Within r2SCAN+rVV10, the reaction O-ZnCl* + Sb(SiMe3)3 → O-Zn(Sb(SiMe3)2)* + SiMe3Cl (ligand swap with a co-reactant; following O-H* + ZnCl2 → O-ZnCl* + HCl; the grafted Zn is bonded to one O and one OH of the surface) on α-cristobalite SiO2(101) with 4.9 single silanols per nm² (1.63 nm² cell) (remark: not checked against measurements) is found to have an adsorption energy before reaction (negative if bound) of -1.53 eV, a reaction energy (from the separated reactants to the separated products) of -0.61 eV, a reaction energy (from the separated reactants to the separated products, at the best site found) of -0.73 eV, a reaction energy (from the separated reactants to the adsorbed products, before desorption) of -1.19 eV and a desorption energy of the gaseous product of 0.58 eV.
Within rev-vdW-DF2//r2SCAN+rVV10, the etch step (*Ge)2(*GeCl)GeCl + HF(g) → (*Ge)2GeClF + *GeHCl (HF breaking the Ge-Ge dimer bond) on Ge(100)-(2×1):Cl with one Cl per dimer atom (1.28 nm² cell) (remark: not checked against measurements) is found to have an adsorption energy before reaction (negative if bound) of -0.27 eV.
Within rev-vdW-DF2//r2SCAN+rVV10, the reaction Ga-N-H* + Ti(NMe2)4 → Ga-N-Ti(NMe2)3* + HNMe2 (next cycle's ligand exchange; following N-H* + GaMe3 → N-GaMe2* + CH4 and then N-GaMe2* + NH3 → N-GaMe(NH2)* + CH4 and then N-GaMe(NH2)* + NH3 → N-Ga(NH2)2* + CH4; the grafted Ga is bonded to one N and one NH2 of the surface) on β-Si3N4(0001) with 6.0 NH2 and 6.0 NH per nm² (1.50 nm² cell) (remark: not checked against measurements) is found to have an adsorption energy before reaction (negative if bound) of -0.72 eV, a reaction energy (from the separated reactants to the separated products) of -0.23 eV, a reaction energy (from the separated reactants to the separated products, at the best site found) of -0.50 eV, a reaction energy (from the separated reactants to the adsorbed products, before desorption) of -0.47 eV and a desorption energy of the gaseous product of 0.24 eV.
The etch step (*Si)SiBr3 + HBr(g) → *SiH + SiBr4(g) (HBr breaking the last Si-Si back bond; once the site has reacted with 2 HBr) on Si(111), with one H on each top Si atom (1.15 nm² cell) was studied in HSE06-D3(BJ)//r2SCAN+rVV10 with a ωB97M-V cluster correction (remark: not checked against measurements), where its adsorption energy before reaction (negative if bound) equals -0.23 eV.